Calculated properties

| Formula | Case | Method | Remark | Bader charge on Sr at the site of attack [e] | Leaving O Bader charge [e] | q_Bader(O of the molecule) [e] | Transferred-H Bader charge [e] |
|---|---|---|---|---|---|---|---|
| amorphous SrTiO3 | reaction Sr-O + H2O → Sr-OH + H-O of one molecule with one Sr-O bond, at one 2.59 Å bond picked as typical, with the attacked Sr bonded to 7 O, and the leaving O to 1 Ti and 3 Sr at angles of 106°, 110° and 118° to the bond, in the product | r2SCAN+rVV10 | a learned potential made the glass; other bonds change too; the attacked bond doesn't fully break | 1.62 | -1.38 | -1.37 | 0.63 |